{"compound": "monoclinic LuRuO₄", "space_group": "P2₁/c", "method": "r²SCAN", "electron occupation of the 2p subshell per oxygen atom": 4.8, "occupied O 2p band center relative to the valence band maximum [eV]": -3.14}
{"compound": "tetragonal SrCuMg₃₀O₃₂", "space_group": "P4/mmm", "method": "r2SCAN+U", "electron occupation of the 3d subshell per copper atom": 9.2, "occupied Cu 3d band center relative to the valence band maximum [eV]": -3.28, "electron occupation of the 2p subshell per oxygen atom": 5.5, "occupied O 2p band center relative to the valence band maximum [eV]": -2.48}
{"compound": "orthorhombic TiMnAl₂", "space_group": "Cmcm", "method": "r²SCAN", "electron occupation of the 3d subshell per titanium atom": 2.9, "mean energy of the filled titanium 3d states measured from the Fermi level [eV]": -1.65, "electron occupation of the 3d subshell per manganese atom": 5.8, "mean energy of the filled manganese 3d states measured from the Fermi level [eV]": -2.99, "electron occupation of the 3p subshell per aluminum atom": 2.5, "mean energy of the filled aluminum 3p states measured from the Fermi level [eV]": -3.34}
{"compound": "tetragonal Sc₄OsCd₃", "space_group": "P4/mmm", "method": "r²SCAN", "electron occupation of the 3d subshell per scandium atom": 2.0, "mean energy of the filled scandium 3d states measured from the Fermi level [eV]": -1.63, "electron occupation of the 5d subshell per osmium atom": 7.2, "mean energy of the filled osmium 5d states measured from the Fermi level [eV]": -2.17, "electron occupation of the 4d subshell per cadmium atom": 9.9, "mean energy of the filled cadmium 4d states measured from the Fermi level [eV]": -8.95}
{"compound": "Cs2Mg(SO4)2·6H2O", "space_group": "P21/c", "method": "r²SCAN", "electron occupation of the 5p subshell per cesium atom": 6.0, "occupied Cs 5p band center relative to the valence band maximum [eV]": -5.77, "electron occupation of the 1s subshell per hydrogen atom": 0.4, "occupied H 1s band center relative to the valence band maximum [eV]": -6.89, "electron occupation of the 3p subshell per sulfur atom": 1.2, "occupied S 3p band center relative to the valence band maximum [eV]": -5.58}
{"compound": "CuMg14NiO16", "space_group": "Pmmm", "method": "r2SCAN+U", "electron occupation of the 3d subshell per copper atom": 9.2, "occupied Cu 3d band center relative to the valence band maximum [eV]": -4.26, "electron occupation of the 3d subshell per nickel atom": 8.2, "occupied Ni 3d band center relative to the valence band maximum [eV]": -3.17, "electron occupation of the 2p subshell per oxygen atom": 5.5, "occupied O 2p band center relative to the valence band maximum [eV]": -3.37}
{"compound": "orthorhombic Ta₅Ga₂Sn", "space_group": "Fmmm", "method": "r²SCAN", "electron occupation of the 5d subshell per tantalum atom": 4.1, "mean energy of the filled tantalum 5d states measured from the Fermi level [eV]": -2.22, "electron occupation of the 4s subshell per gallium atom": 1.0, "mean energy of the filled gallium 4s states measured from the Fermi level [eV]": -7.46, "electron occupation of the 4p subshell per gallium atom": 2.4, "mean energy of the filled gallium 4p states measured from the Fermi level [eV]": -3.35}
{"compound": "trigonal Ba₂Mo₂F₁₁", "space_group": "P3₂", "method": "r2SCAN+U", "electron occupation of the 5p subshell per barium atom": 5.9, "occupied Ba 5p band center relative to the valence band maximum [eV]": -11.10, "electron occupation of the 4d subshell per molybdenum atom": 3.6, "occupied Mo 4d band center relative to the valence band maximum [eV]": -3.39, "electron occupation of the 2p subshell per fluorine atom": 5.7, "occupied F 2p band center relative to the valence band maximum [eV]": -4.33}
{"compound": "ScMg2", "space_group": "I41/amd", "method": "r²SCAN", "electron occupation of the 3d subshell per scandium atom": 2.2, "mean energy of the filled scandium 3d states measured from the Fermi level [eV]": -0.91}
{"compound": "orthorhombic Ag₂FeSnSe₄", "space_group": "Pmn2₁", "method": "r2SCAN+rVV10", "electron occupation of the 5p subshell per tin atom": 2.0, "electron occupation of the 4p subshell per selenium atom": 4.7, "occupied Se 4p band center relative to the valence band maximum [eV]": -3.38}
{"compound": "rhombohedral Mg₇In₁₂Sn", "space_group": "R3̄", "method": "r²SCAN", "electron occupation of the 5s subshell per indium atom": 1.4, "mean energy of the filled indium 5s states measured from the Fermi level [eV]": -5.03, "electron occupation of the 5p subshell per indium atom": 2.2, "mean energy of the filled indium 5p states measured from the Fermi level [eV]": -3.20, "electron occupation of the 5s subshell per tin atom": 1.7, "mean energy of the filled tin 5s states measured from the Fermi level [eV]": -7.10}
{"compound": "BaAc2ZnO5", "space_group": "I4/mcm", "method": "r²SCAN", "electron occupation of the 5f subshell per actinium atom": 0.5, "occupied Ac 5f band center relative to the valence band maximum [eV]": -1.65, "electron occupation of the 2p subshell per oxygen atom": 5.0, "occupied O 2p band center relative to the valence band maximum [eV]": -1.56}
{"compound": "monoclinic lanthanum yttrium oxide (LaYO₃)", "space_group": "C2", "method": "r²SCAN", "electron occupation of the 2p subshell per oxygen atom": 4.8, "occupied O 2p band center relative to the valence band maximum [eV]": -1.34}
{"compound": "monoclinic Ag₅SbO₅", "space_group": "C2/m", "method": "r²SCAN", "electron occupation of the 2p subshell per oxygen atom": 5.1, "occupied O 2p band center relative to the valence band maximum [eV]": -3.21}
{"compound": "HgCd4O5", "space_group": "I4/m", "method": "r²SCAN", "electron occupation of the 5d subshell per mercury atom": 9.9, "mean energy of the filled mercury 5d states measured from the Fermi level [eV]": -5.52, "electron occupation of the 4d subshell per cadmium atom": 9.9, "mean energy of the filled cadmium 4d states measured from the Fermi level [eV]": -7.02, "electron occupation of the 2p subshell per oxygen atom": 5.3, "mean energy of the filled oxygen 2p states measured from the Fermi level [eV]": -2.43}
{"compound": "cubic SrAu₂Bi", "space_group": "Fm3̄m", "method": "r2SCAN+rVV10", "electron occupation of the 5d subshell per gold atom": 9.8, "mean energy of the filled gold 5d states measured from the Fermi level [eV]": -4.29, "electron occupation of the 6s subshell per bismuth atom": 1.9, "mean energy of the filled bismuth 6s states measured from the Fermi level [eV]": -11.15, "electron occupation of the 6p subshell per bismuth atom": 3.8, "mean energy of the filled bismuth 6p states measured from the Fermi level [eV]": -3.04}